Simulation summary

reaction Ru(C6H6)(tmm)* → Ru(C6H6)* + tmm* on Ru(0001) precovered with 7.5 NH per nm², 1.59 nm² cell, tmm: trimethylenemethane / harmonic transition-state theory on RPBE//rev-vdW-DF2 (remark: the layer has a lower arrangement that the search missed; the barrier may be too high, as the path starts above the reactants' lowest state; may be too fast, as any rise to the separated fragments isn't counted) / log10 of the reactive sticking coefficient at 300 °C, neglecting site blocking by the layer -36.0